Simulation summary

1. Pd6InGe in I4/mmm, on the lattice of Au6InGe: BEEF-vdW near-Fermi-level density of states (DOS, window half-width ≈ 0.2 eV) 0.684 states/eV per atom